Calculated properties

A surface O atom (bonded to H and Hf, and to Cr of the adsorbate; accepting an H bond from O; 0.1 Å above the adsorbate-free surface's top heavy atom) beside the adsorbed product of the step Cr(CO)6 → Cr(CO)5* + CO on OH-terminated m-HfO<sub>2</sub>(-111) (terminal OH: 2.3 nm⁻², bridging OH: 2.3 nm⁻²) (adsorbate coverage of 0.76 per nm²) was studied in r2SCAN on r2SCAN+rVV10 geometries (remark: the product may have lower forms), where its ground-state q<sub>Bader</sub>(O) equals -1.30 e and its net Bader charge of the core-ionized oxygen atom, core-hole charge included equals -0.85 e.